Computed values

wurtzite aluminum nitride (P63mc), Os atom occupying an Al lattice site, charge +2, spin 1/2, about Cs symmetry, nucleus: N with 1 Os at 1.94 Å and 3 Al at 1.94 to 1.95 Å, 1.94 Å from the atom with the most spin | HSE06 hybrid DFT | ¹⁴N isotropic hyperfine coupling constant: -0.69 MHz | dipolar hyperfine coupling T of ¹⁴N (A∥ = A_iso + 2T): 1.62 MHz | Voronoi atomic spin population ρ: 0.018 electrons | atomic p spin population ρ_p (PAW sphere): 0.006 electrons
wurtzite gallium nitride, Ca atom occupying a Ga lattice site, charge 0, spin 1/2, about Cs symmetry, nucleus: N with 4 Ga at 1.93 to 1.96 Å, 2.89 Å from the atom with the most spin, mean of 2 alike | DD-PBE0 on HSE06 geometries | ¹⁴N isotropic hyperfine coupling constant: 3.36 MHz | dipolar hyperfine coupling T of ¹⁴N (A∥ = A_iso + 2T): 3.61 MHz | quadrupolar coupling constant C_Q for nitrogen-14: 0.30 MHz | Voronoi atomic spin population ρ: 0.064 electrons